Simulation summary

Crystal	Space group	Theory	Density [g/cm³]	Cohesive energy [eV/atom]	States at Fermi level [per eV per atom]
Pt2NaSi2	I4/mmm, #139	DFT (r2SCAN)	9.29	5.00	0.441